Calculated properties

Within r²SCAN, orthorhombic Y2IrAs (space group Amm2, #38) is found to have an iridium electric field gradient (Vzz) of 24.3 ×10²¹ V/m², a (Vxx − Vyy)/Vzz at the Ir site of 0.21, an absolute value of eQV_zz/h at the iridium nucleus of 480 MHz and a highest nuclear quadrupole resonance frequency of iridium of 242 MHz. Within r²SCAN, Ni14IrGa (space group Amm2) is found to have an iridium electric field gradient (Vzz) of 5.19 ×10²¹ V/m², a (Vxx − Vyy)/Vzz at the Ir site of 0.28, an absolute value of eQV_zz/h at the iridium nucleus of 102 MHz and a highest nuclear quadrupole resonance frequency of iridium of 51.9 MHz. Within r²SCAN, CaAuIn4 (space group Pmma) is found to have a gold electric field gradient (Vzz) of 21.1 ×10²¹ V/m² and a (Vxx − Vyy)/Vzz at the Au site of 0.69. Within r²SCAN, tetragonal Pd15AuBi4 (space group P4/mmm, #123) is found to have a gold electric field gradient (Vzz) of 3.55 ×10²¹ V/m², a (Vxx − Vyy)/Vzz at the Au site of 0.00, an absolute value of eQV_zz/h at the gold nucleus of 47.0 MHz and a highest nuclear quadrupole resonance frequency of gold of 23.5 MHz. Sr5AuIn4 (space group P4/mmm) was studied in r²SCAN, where its gold electric field gradient (Vzz) equals -4.80 ×10²¹ V/m², its (Vxx − Vyy)/Vzz at the Au site equals 0.00, its absolute value of eQV_zz/h at the gold nucleus equals 63.5 MHz and its highest nuclear quadrupole resonance frequency of gold equals 31.8 MHz. tetragonal MnPt2Au (space group I4/mmm, #139) was studied in r²SCAN, where its platinum electric field gradient (Vzz) equals 4.76 ×10²¹ V/m² and its (Vxx − Vyy)/Vzz at the Pt site equals 0.00. monoclinic Mg4IrAg (space group C2/m, #12) was studied in r²SCAN, where its iridium electric field gradient (Vzz) equals 11.0 ×10²¹ V/m², its (Vxx − Vyy)/Vzz at the Ir site equals 0.69, its absolute value of eQV_zz/h at the iridium nucleus equals 217 MHz and its highest nuclear quadrupole resonance frequency of iridium equals 117 MHz. hexagonal NbPtSi (space group P-62m, #189) was studied in r²SCAN, where its platinum electric field gradient (Vzz) equals 10.0 ×10²¹ V/m² and its (Vxx − Vyy)/Vzz at the Pt site equals 0.70. La8RuAu2C (space group P-1) was studied in r²SCAN, where its gold electric field gradient (Vzz) equals -11.0 ×10²¹ V/m² and its (Vxx − Vyy)/Vzz at the Au site equals 0.03. Within r²SCAN, Ir2InB2 (space group I4/mmm) is found to have an iridium electric field gradient (Vzz) of -4.98 ×10²¹ V/m², a (Vxx − Vyy)/Vzz at the Ir site of 0.00, an absolute value of eQV_zz/h at the iridium nucleus of 98.2 MHz and a highest nuclear quadrupole resonance frequency of iridium of 49.1 MHz. TbPt4In (space group F-43m) was studied in r²SCAN, where its platinum electric field gradient (Vzz) equals -31.0 ×10²¹ V/m² and its (Vxx − Vyy)/Vzz at the Pt site equals 0.00. tetragonal W2RhPt (space group P4/mmm, #123) was studied in r²SCAN, where its tungsten electric field gradient (Vzz) equals 4.73 ×10²¹ V/m², its platinum electric field gradient (Vzz) equals -10.2 ×10²¹ V/m² and its (Vxx − Vyy)/Vzz at the Pt site equals 0.00.